{"formula": "SnSSe", "case": "two-dimensional crystal", "xc": "DFT (PBEsol)", "theoretical bandgap energy [eV]": 0.9}
{"formula": "monoclinic aluminium niobate", "sg": "C2/m", "case": "ε_biax = -4.5% in the (001) plane", "xc": "DFT (PBEsol)", "theoretical bandgap energy [eV]": 3.6}